Calculated properties

| formula | space group | method | work function [eV] |
|---|---|---|---|
| triclinic O9V4Zn2(10-4) | P-1 | r2SCAN+U+rVV10 | 4.94 |
| monoclinic STaTe(001) | P2_1/m | r2SCAN+D4 | 5.33 |